Calculated properties

beta-SiC, v_{C}-N_{C} associate, 3C polytype, charge 0, spin 1/2, about Cs symmetry, nucleus: Si with 4 C at 1.88 to 1.89 Å, 3.06 Å from the atom with the most spin, mean of 2 alike by DD-PBE0 on HSE06 geometries => net spin on the atom (in its Voronoi cell) 0.014 electrons